First-principles data

r²SCAN+rVV10 gives TiMnS4 (P2/m) a magnetization M of 0.50 μ_B/atom. HSEsol gives a two-dimensional crystal of VSnPtSe₆ (Cm) (1 layer) a magnetization M of 0.11 μ_B/atom. HSE06 predicts that CsPrS2 (R-3m) has a magnetization M of 0.50 μ_B/atom. r²SCAN predicts that LaY₂Fe₉ (R-3m) has a magnetization M of 1.62 μ_B/atom. LDA gives Ir₂Co (C2/m) a magnetization M of 0.49 μ_B/atom. r²SCAN gives Ca₃Co₄Ga₂ (C2/m) a magnetization M of 0.44 μ_B/atom. PBEsol predicts that MnPdTe4 (C2/m) has a magnetization M of 0.42 μ_B/atom. HSE06 predicts that the (11-20) surface of TlCrVI6 (P312) (14.2 Å film) has a magnetization M of 0.67 μ_B/atom.